* SiC (F-43m), Ge on Si's site at the C core of the Lomer edge dislocation, Burgers vector 1/2⟨110⟩, line along ⟨110⟩, glide plane (001), core structure: 5/7 ring, one defect per 12.3 Å of line: HSE06 on r2SCAN geometries (remark: the same calculation in r2SCAN missed its lab check in Si; the crystal between the cell's cores is strongly sheared) binding energy to the dislocation (positive if they attract, Fermi level 0.34 eV above the valence band) 0.60 eV, binding energy to the dislocation (positive if they attract, Fermi level 2.18 eV above the valence band) 0.60 eV
* Si (Fd-3m), N on Si's site at the 90° Shockley partial, Burgers vector 1/6⟨112⟩, line along ⟨110⟩, glide plane (111), core structure: glide set, with the single-period reconstruction, one defect per 15.4 Å of line: r2SCAN meta-GGA (remark: this method missed its lab check; the clean core has a lower form, which was corrected for) binding energy to the dislocation (positive if they attract, charge 0) 1.32 eV, binding energy to the dislocation (positive if they attract, charge +1) 1.28 eV, binding energy to the dislocation (positive if they attract, charge -1) 1.61 eV
* cubic gallium monoarsenide (F-43m, #216), aluminum on the gallium sublattice at the As-core 30° Shockley partial dislocation, Burgers vector 1/6⟨112⟩, line along ⟨110⟩, glide plane (111), core structure: glide set, with its core atoms paired along the line, one defect per 16.0 Å of line: r2SCAN meta-GGA (remark: this method missed its lab check in Si; only the best place tried, as it's hardly bound or is repelled) binding energy to the dislocation (positive if they attract, charge 0) 0.02 eV